Simulation summary

When the SiHCl$_3$* → SiHCl$_2$* + Cl* step on Si-terminated CoSi$_2$(111) at a PF$_3$ precoverage of 1.8 nm⁻² (1.12 nm² cell) is calculated with RPBE//rev-vdW-DF2 (remark: not checked against measurements), the reaction energy (each species adsorbed separately) is -0.28 eV.

We ran HSE06-D3(BJ)//r²SCAN+rVV10 on the etch step (*N)2(*NH)GaBr → the surface without it + GaBr(g) (GaBr leaving; once the site has reacted with 1 HBr) on bare GaN(10-10) (0.99 nm² cell) (remark: not checked against measurements) and found that its reaction energy (to the separated products) is 7.25 eV and its desorption energy of the gaseous product is 3.60 eV.

When the reaction Hf(NH2)CpCl3* → HfCpCl3* + NH2* on Hf/N-terminated HfN(100) is calculated with rev-vdW-DF2 (remark: this method puts whole depositions too far uphill), the reaction energy (each species adsorbed separately) is 0.11 eV.

We ran r²SCAN+rVV10//rev-vdW-DF2 on the reaction Ni(iPr-amd)* → Ni(CH3CH(CH3)NC(CH3)NC(CH3)CH3)* + H* on Al-terminated NiAl(100) (iPr-amd: N,N'-diisopropylacetamidinate) (remark: this method puts whole depositions too far uphill) and found that its reaction energy (each species adsorbed separately) is -0.15 eV.